DFT results

NaGaSe2 in P-3m1
functional: LDA (VWN)
effective mass of electrons: 0.37 m_0

half-Heusler HfRhAs in F-43m
functional: HSE06
calculated direct band gap: 1.014 eV